formula	space group	system	method	me* [m_e]
N2 O3 Zr3	Cmc21	(001) in-plane biaxial strain of -2.25%, no out-of-plane cell relaxation	AM05	1.03
Ge1 Mg3 O4	Cm	-	DFT-LDA	0.40
gallium aluminum nitride (GaAl2N3)	P3m1	-	DFT (PBE)	0.27
Li2CuClBr2	P3m1	-	PBE+D3(BJ)	0.36